{"compound": "ReTe2", "space_group": "R3m", "method": "rev-vdW-DF2", "lattice constant a [Å]": 3.699, "lattice constant c [Å]": 19.74, "density [g/cm³]": 9.402, "mean distance to the nearest neighbour [Å]": 2.702, "shortest distance from Re to another atom [Å]": 2.702, "expt.": "ReTe2 (orthorhombic, Pbca): density 9.712 g/cm³ (calculated from lattice constants)"}
{"compound": "Mo2S3Se", "space_group": "P21/m", "system": "-2.4% (001) biaxial strain", "method": "r2SCAN+D3(BJ)", "lattice constant a [Å]": 5.408, "lattice constant b [Å]": 3.124, "lattice constant c [Å]": 12.68, "density [g/cm³]": 5.690, "mean distance to the nearest neighbour [Å]": 2.404, "shortest distance from Se to its first shell of neighbours [Å]": 2.506}
{"compound": "MoB", "space_group": "I41/amd", "system": "+1% uniaxial strain along [110]", "method": "GGA-PBEsol", "lattice constant a [Å]": 3.118, "lattice constant c [Å]": 16.85, "density [g/cm³]": 8.661, "mean distance to the nearest neighbour [Å]": 2.084, "shortest distance from Mo to its first shell of neighbours [Å]": 2.300, "longest distance from Mo to its first shell of neighbours [Å]": 2.486, "expt.": "unstrained MoB (tetragonal, I41/amd): density 8.77 g/cm³ (X-ray density); unstrained MoB (α, MoB type, I41/amd): a = 3.11, c = 16.97 Å"}
{"compound": "Zr3Nb3SnSb", "space_group": "R3", "method": "GGA-PBEsol", "lattice constant a [Å]": 7.594, "lattice constant c [Å]": 9.475, "density [g/cm³]": 8.345, "mean distance to the nearest neighbour [Å]": 2.771, "shortest distance from Sn to its first shell of neighbours [Å]": 2.997, "longest distance from Sn to its first shell of neighbours [Å]": 3.052}
{"compound": "Fe3CoNi3", "space_group": "Cm", "method": "GGA-PBEsol", "lattice constant a [Å]": 7.875, "lattice constant b [Å]": 3.485, "lattice constant c [Å]": 5.529, "density [g/cm³]": 8.889, "mean distance to the nearest neighbour [Å]": 2.444, "β of the conventional cell [°]": 97.64}
{"compound": "4H-ZnS", "space_group": "P63mc", "method": "GGA-PBE", "lattice constant a [Å]": 3.847, "lattice constant c [Å]": 12.59, "density [g/cm³]": 4.012, "mean distance to the nearest neighbour [Å]": 2.356, "expt.": "a = 3.82, c = 12.48 Å (4H); ZnS (phase not stated): density 4.079 g/cm³ (300 K)"}
{"compound": "TaRuIrCo", "space_group": "Pmmm", "system": "at 7.5 gigapascals", "method": "GGA-PBE", "lattice constant a [Å]": 3.771, "lattice constant b [Å]": 3.785, "lattice constant c [Å]": 3.839, "density [g/cm³]": 16.15, "mean distance to the nearest neighbour [Å]": 2.672, "mean distance from the Ir site to its 12 nearest neighbours [Å]": 2.686}
{"compound": "Ga2AlN3", "space_group": "Cm", "system": "+4.5% (100) biaxial strain", "method": "GGA-PBEsol", "lattice constant a [Å]": 11.34, "lattice constant b [Å]": 3.300, "lattice constant c [Å]": 7.831, "density [g/cm³]": 4.934, "mean distance to the nearest neighbour [Å]": 1.943, "shortest distance from Ga to its first shell of neighbours [Å]": 1.967}